Simulation summary

Boltzmann equation in r2SCAN run on M'-type DyTaO4 finished: wave-like tunneling fraction of the lattice thermal conductivity at 300 K calculated with r2SCAN = 4.00 %, lattice thermal conductivity anisotropy ratio κ_max/κ_min at 300 K (BTE, r2SCAN) = 1.74, minimum principal component of κph(300 K) from the BTE at the r²SCAN level = 5.10 W/(m·K), mean relative phonon linewidth at 300 K (r2SCAN) = 1.9 %, lattice thermal conductivity (κxx + κyy + κzz)/3 at 300 K (r2SCAN, BTE) = 7.10 W/(m·K)
Boltzmann equation in r2SCAN run on Mg4HgCd3Zn4As8 in C2/c finished: wave-like tunneling fraction of the lattice thermal conductivity at 300 K calculated with r2SCAN = 56 %, lattice thermal conductivity anisotropy ratio κ_max/κ_min at 300 K (BTE, r2SCAN) = 1.21, minimum principal component of κph(300 K) from the BTE at the r²SCAN level = 0.46 W/(m·K), mean relative phonon linewidth at 300 K (r2SCAN) = 5.4 %, lattice thermal conductivity (κxx + κyy + κzz)/3 at 300 K (r2SCAN, BTE) = 0.52 W/(m·K)
Boltzmann equation in r2SCAN run on orthorhombic MgZnBr4 in Cmcm, no. 63 finished: wave-like tunneling fraction of the lattice thermal conductivity at 300 K calculated with r2SCAN = 12 %, lattice thermal conductivity anisotropy ratio κ_max/κ_min at 300 K (BTE, r2SCAN) = 1.33, minimum principal component of κph(300 K) from the BTE at the r²SCAN level = 1.32 W/(m·K), mean relative phonon linewidth at 300 K (r2SCAN) = 5.1 %, lattice thermal conductivity (κxx + κyy + κzz)/3 at 300 K (r2SCAN, BTE) = 1.52 W/(m·K)
Boltzmann equation in r2SCAN run on KNaSnSi3As6 in P-1 finished: wave-like tunneling fraction of the lattice thermal conductivity at 300 K calculated with r2SCAN = 35 %, mean relative phonon linewidth at 300 K (r2SCAN) = 3.9 %
Boltzmann equation in r2SCAN run on orthorhombic TlPbTa3TeO10F2 in P212121, no. 19 finished: wave-like tunneling fraction of the lattice thermal conductivity at 300 K calculated with r2SCAN = 80 %, lattice thermal conductivity anisotropy ratio κ_max/κ_min at 300 K (BTE, r2SCAN) = 1.15, minimum principal component of κph(300 K) from the BTE at the r²SCAN level = 0.65 W/(m·K), mean relative phonon linewidth at 300 K (r2SCAN) = 5.8 %, lattice thermal conductivity (κxx + κyy + κzz)/3 at 300 K (r2SCAN, BTE) = 0.69 W/(m·K)
Boltzmann equation in r2SCAN run on GeTe2 in Fdd2 finished: wave-like tunneling fraction of the lattice thermal conductivity at 300 K calculated with r2SCAN = 51 %, lattice thermal conductivity anisotropy ratio κ_max/κ_min at 300 K (BTE, r2SCAN) = 2.01, minimum principal component of κph(300 K) from the BTE at the r²SCAN level = 0.13 W/(m·K), mean relative phonon linewidth at 300 K (r2SCAN) = 6.5 %, lattice thermal conductivity (κxx + κyy + κzz)/3 at 300 K (r2SCAN, BTE) = 0.21 W/(m·K)
Boltzmann equation in r2SCAN run on monoclinic Ag2SiO3 in P21/c, no. 14 finished: wave-like tunneling fraction of the lattice thermal conductivity at 300 K calculated with r2SCAN = 48 %, lattice thermal conductivity anisotropy ratio κ_max/κ_min at 300 K (BTE, r2SCAN) = 1.71, minimum principal component of κph(300 K) from the BTE at the r²SCAN level = 0.74 W/(m·K), mean relative phonon linewidth at 300 K (r2SCAN) = 5.2 %, lattice thermal conductivity (κxx + κyy + κzz)/3 at 300 K (r2SCAN, BTE) = 1.02 W/(m·K)
Boltzmann equation in r2SCAN run on In6MoO12 in R3 finished: wave-like tunneling fraction of the lattice thermal conductivity at 300 K calculated with r2SCAN = 18 %, lattice thermal conductivity anisotropy ratio κ_max/κ_min at 300 K (BTE, r2SCAN) = 1.06, minimum principal component of κph(300 K) from the BTE at the r²SCAN level = 3.23 W/(m·K), mean relative phonon linewidth at 300 K (r2SCAN) = 3.9 %, lattice thermal conductivity (κxx + κyy + κzz)/3 at 300 K (r2SCAN, BTE) = 3.30 W/(m·K)
Boltzmann equation in r2SCAN run on MoN2 in P-6m2 finished: wave-like tunneling fraction of the lattice thermal conductivity at 300 K calculated with r2SCAN = 0.00 %, lattice thermal conductivity anisotropy ratio κ_max/κ_min at 300 K (BTE, r2SCAN) = 1.26, minimum principal component of κph(300 K) from the BTE at the r²SCAN level = 143.20 W/(m·K), mean relative phonon linewidth at 300 K (r2SCAN) = 0.2 %, lattice thermal conductivity (κxx + κyy + κzz)/3 at 300 K (r2SCAN, BTE) = 155.81 W/(m·K)
Boltzmann equation in r2SCAN run on Mg2CdAs2 in I41/acd finished: wave-like tunneling fraction of the lattice thermal conductivity at 300 K calculated with r2SCAN = 19 %, lattice thermal conductivity anisotropy ratio κ_max/κ_min at 300 K (BTE, r2SCAN) = 1.18, minimum principal component of κph(300 K) from the BTE at the r²SCAN level = 1.24 W/(m·K), mean relative phonon linewidth at 300 K (r2SCAN) = 2.7 %, lattice thermal conductivity (κxx + κyy + κzz)/3 at 300 K (r2SCAN, BTE) = 1.38 W/(m·K)